DFT results

Q: What does HISS give for a neutral Y-on-Mn antisite in Y3Mn2Ge7 [P2/m] (24-atom cell)?
A: The density of states N(E) averaged over approximately EF ± 0.4 eV is 0.319 states/eV per atom, the spin polarisation of the electronic states near the Fermi level is -4.57 %, the total spin magnetic moment of the cell is 7.448 Bohr magnetons and the maximum site-projected spin moment is 3.600 Bohr magnetons.

Q: What does PBEsol+DMFT give for FePd2Se2 [Ibam, no. 72]?
A: The computed Eg is 0.00 eV.

Task: estimate the r2SCAN meta-GGA result for the point defect Pt_Al (site 2 of 2) in Al2CaO4 [P2_1/m, no. 11] (12.5% Pt).
Answer: a 5.599 Å, lattice parameter b 3.908 Å, lattice parameter c 7.048 Å, average bond length at the dopant site (6 nearest neighbors) 2.073 Å and relative change in volume per atom 4.588 %

Task: estimate the HSE06 hybrid DFT result for a neutral Zn vacancy in La5Ag2Zn [I4/mcm] (32-atom cell, from the pure elements) (remark: doubtful: it includes the strain energy of another functional's geometry).
Answer: energy of formation 1.07 eV

Task: estimate the CAM-B3LYP result for the neutral point defect V_Ac in Ac2CoO6Sn [C2/m, no. 12] (30-atom cell) (remark: not the ground state).
Answer: computed largest energy gap near the Fermi level 5.415 eV, computed HOMO-LUMO energy gap ΔEHL 5.415 eV, total spin magnetic moment of the cell 12 Bohr magnetons and maximum site-projected spin moment 3.169 Bohr magnetons

Q: What does r2SCAN meta-GGA give for Ca2Pd2Sr (100) [P4/mbm, no. 127] (11.8 Å film)?
A: The surface formation energy is 0.68 J/m².

Task: estimate the DFT (PBEsol) result for a neutral H interstitial in Ag2PO4 [I4/mmm] (28-atom cell, from the pure elements).
Answer: energy of formation -1.56 eV

Q: What does r2SCAN meta-GGA give for LaS6Y3 (010) [P2_1/m, no. 11] (7.9 Å film)?
A: The computed Eg is 2.36 eV.

Q: What does DFT-LDA give for AlInTe3 (100) [P2_1/c, no. 14] (12.4 Å film)?
A: The conduction band minimum below the vacuum level is 4.75 eV.

Task: estimate the HISS result for Al4Ga4Se5Te3 [P3m1, no. 156].
Answer: computed largest energy gap near the Fermi level 1.476 eV and computed HOMO-LUMO energy gap ΔEHL 1.476 eV

Q: What does DFT (PBEsol) give for Ni4Rh (110) [I4/m, no. 87] (4.0 Å film)?
A: The magnetic moment per atom is 0.77 μB/atom.

Task: estimate the HSE06 hybrid DFT result for Cu2In2SSe4Zn [Cm, no. 8] (remark: doubtful: it includes the strain energy of another functional's geometry).
Answer: alloy formation enthalpy from the Cm parent compounds Cu2ZnIn2Se5 and Cu2ZnIn2S5 3.950 meV atom⁻¹